restructured variant of non-crystalline Si$_3$N$_4$ carrying both NH and F, one impact of a neutral 15 eV Ar atom, vertical incidence, aimed 0.1 Å from the highest Si, line passing 0.69 Å from an F at z = +0.6 Å and 0.10 Å from an Si at z = −0.8 Å (z up from the top), slab 0 K, depth below the host's top atom, negative above; r2SCAN molecular dynamics (remark: one trajectory, not a mean; a learned potential made the glass); slab kinetic energy at 1.3 fs 0.00 eV; slab kinetic energy at 8.8 fs 0.00 eV; slab kinetic energy at 16.3 fs 0.08 eV; slab kinetic energy at 23.8 fs 2.14 eV; slab kinetic energy at 25.3 fs 3.17 eV; slab kinetic energy at 38.8 fs 7.58 eV
hydroxylated monoclinic HfO$_2$($\bar{1}$11) with 2.3 singly coordinated and 2.3 bridging OH per nm², after OH-for-F exchange at 4.6 per nm², one impact of a neutral 50 eV Ar atom, vertical incidence, aimed 0.1 Å from the highest Hf, line passing 1.88 Å from an F at z = +0.6 Å and 0.10 Å from an Hf at z = −0.4 Å (z up from the top), slab 0 K, depth below the host's top atom, negative above; r2SCAN molecular dynamics (remark: the pseudopotentials make the closest collision's repulsion too high; one trajectory, not a mean); slab kinetic energy at 0.8 fs 0.00 eV; slab kinetic energy at 5 fs 0.00 eV; slab kinetic energy at 9.2 fs 0.00 eV; slab kinetic energy at 13.4 fs 0.01 eV; slab kinetic energy at 17.7 fs 0.14 eV; slab kinetic energy at 22.7 fs 7.24 eV